When Si₂H₆ on am-SiO₂ with a surface Si-CH₃ concentration of 4.1×10¹⁴ cm⁻² (coverage 0.69 per nm², intact) is calculated with r2SCAN+rVV10 (remark: not checked against measurements; one small patch, and a learned potential made the glass), the adsorption energy (negative if bound) is -0.41 eV.
We ran hybrid DFT (HSE06) on an O vacancy with added 2 H near the interface of amorphous Al2O3 on β-Ga2O3(-201) (1.1 Å into the β-Ga2O3 from interface 1) (remark: one site in one model; the passivant doesn't stay bonded at the defect) and found that its net spin moment (charge state +4) is 0.00 μB.